Simulation summary

A sheet of Bi3SbO2S4 was studied in PBEsol+D3(BJ) (remark: doubtful: it includes the strain energy of another functional's geometry), where its energy of mixing from Sb2OS2 and Bi2OS2 as such sheets equals -18.26 meV/atom.